{"formula": "Nb2O2(Se2O5)(SeO3)2", "sg": "Pc", "xc": "r²SCAN", "number of electrons in occupied 4d states per Nb atom": 2.6, "centre of gravity of the occupied Nb 4d states with respect to the top of the valence band [eV]": -4.28, "number of electrons in occupied 4p states per Se atom": 2.0, "centre of gravity of the occupied Se 4p states with respect to the top of the valence band [eV]": -5.18, "number of electrons in occupied 2p states per O atom": 4.8, "centre of gravity of the occupied O 2p states with respect to the top of the valence band [eV]": -3.02}